Simulation summary

HISS run on Bi1 Ir1 Th1 in F-43m, (110) face, 7.2 Å slab (remark: doubtful: the k-points may have missed a band edge, or a crossing of bands) finished: E_vac − E_CBM = 3.60 eV
LDA run on C1 F1 La1 N2 in Cmcm, (100) face, 5.8 Å slab finished: E_vac − E_CBM = 2.17 eV